Q: What does r2SCAN give for Y2ZrZn [P4/mmm]?
A: The reflection dip wavelength λ_dip is 480 nm and the reflectivity at the dip wavelength is 48 %.

Q: What does r2SCAN give for β-YF3-type SmF₃?
A: The modulus of rigidity is 56.5 GPa, the elastic modulus is 148 GPa, the Poisson's ratio is 0.31, the volumetric mass density is 6.74 g/cm^3, the bulk modulus under hydrostatic loading is 125 GPa and the universal anisotropy is 0.30.
Experiment gives it a density of 6.64 g/cm³ (YF3 type, phase obtained by shock compression).

Task: estimate the r2SCAN result for tetragonal La₂Au₄InSi₃ [P4̄m2].
Answer: real part of the dielectric function at 633 nm 5.4 and imaginary dielectric function ε2(633 nm) 22

Q: What does r2SCAN+rVV10 give for monoclinic Co₂IrNb₄Se₁₂ [C2/m]?
A: The Co 3d contribution to N(EF) in states per eV per Co atom is 0.19, the Ir 5d contribution to N(EF) in states per eV per Ir atom is 0.79, the Nb 4d contribution to N(EF) in states per eV per Nb atom is 0.33 and the Se 4p contribution to N(EF) in states per eV per Se atom is 0.096.

Q: What does r2SCAN give for Mn2FeAl [Pmmm]?
A: The mean atoms-in-molecules (AIM) basin volume for Mn is 13.9 Å^3, the mean atoms-in-molecules (AIM) basin volume for Fe is 14.9 Å^3 and the mean atoms-in-molecules (AIM) basin volume for Al is 10.3 Å^3.

Q: What does r2SCAN+U shifted to the HSE06 gap give for tetragonal BaMn₂V₂O₈ [I4₁/acd]?
A: The n∞ is 2.13, the clamped-ion dielectric permittivity ε(∞) is 4.53, the index of refraction at 589 nm is 2.22, the double refraction at long wavelengths is 0.033, the Δn(589 nm) is 0.034 and the Abbe number (νd) is 15.

Task: estimate the r2SCAN result for monoclinic KYbP₂O₇ [P2₁/c].
Answer: number of 3p electrons per phosphorus atom in filled states 1.1, P 3p-band center vs. VBM (occupied states) -5.44 eV, number of 2p electrons per oxygen atom in filled states 5.0 and O 2p-band center vs. VBM (occupied states) -3.04 eV

Q: What does r2SCAN give for orthorhombic LaRh₂P [Cmcm]?
A: The number of 5d electrons per lanthanum atom in filled states is 2.1, the band center ε_5d − EF of occupied La states is -2.96 eV, the number of 4f electrons per lanthanum atom in filled states is 0.2, the band center ε_4f − EF of occupied La states is -2.09 eV, the number of 4d electrons per rhodium atom in filled states is 8.3 and the band center ε_4d − EF of occupied Rh states is -3.02 eV.